1. Cs5AgBr4 (I4/mmm): r2SCAN+rVV10 principal EFG component Vzz at the Ag site 0.11 ×10²¹ V/m², EFG asymmetry parameter η at the Ag site 0.00
2. MgH2Cl2 (C2/m): r2SCAN+rVV10 principal EFG component Vzz at the Mg site 0.24 ×10²¹ V/m², EFG asymmetry parameter η at the Mg site 0.03, magnitude of the Mg quadrupole coupling constant 1.15 MHz, highest-frequency Mg NQR line 0.346 MHz, principal EFG component Vzz at the H site 3.26 ×10²¹ V/m², EFG asymmetry parameter η at the H site 0.00
3. AgTeSeBr (P21/c): r2SCAN+rVV10 principal EFG component Vzz at the Br site -16.1 ×10²¹ V/m², EFG asymmetry parameter η at the Br site 0.58, magnitude of the Br quadrupole coupling constant 120 MHz, highest-frequency Br NQR line 63.6 MHz
4. Hf2Pd8P (Immm): DFT (r2SCAN) principal EFG component Vzz at the Hf site -14.3 ×10²¹ V/m², EFG asymmetry parameter η at the Hf site 0.45, magnitude of the Hf quadrupole coupling constant 1167 MHz, highest-frequency Hf NQR line 245 MHz, principal EFG component Vzz at the P site 5.38 ×10²¹ V/m², EFG asymmetry parameter η at the P site 0.51
5. LaInAs (P4/nmm): r2SCAN+rVV10 principal EFG component Vzz at the La site 7.76 ×10²¹ V/m², EFG asymmetry parameter η at the La site 0.00, magnitude of the La quadrupole coupling constant 38.6 MHz, highest-frequency La NQR line 8.28 MHz, principal EFG component Vzz at the In site -6.69 ×10²¹ V/m², EFG asymmetry parameter η at the In site 0.00
6. Cs5Cu3I2Cl6 (Cmcm): r2SCAN+rVV10 principal EFG component Vzz at the I site 23.4 ×10²¹ V/m², EFG asymmetry parameter η at the I site 0.67, magnitude of the I quadrupole coupling constant 390 MHz, highest-frequency I NQR line 109 MHz
7. AgSe3I (Pmna): r2SCAN+rVV10 principal EFG component Vzz at the Ag site 2.12 ×10²¹ V/m², EFG asymmetry parameter η at the Ag site 0.88, principal EFG component Vzz at the I site 24.1 ×10²¹ V/m², EFG asymmetry parameter η at the I site 0.63, magnitude of the I quadrupole coupling constant 401 MHz, highest-frequency I NQR line 113 MHz
8. TlInSiF6 (P3m1): DFT (r2SCAN) principal EFG component Vzz at the Si site 0.23 ×10²¹ V/m², EFG asymmetry parameter η at the Si site 0.00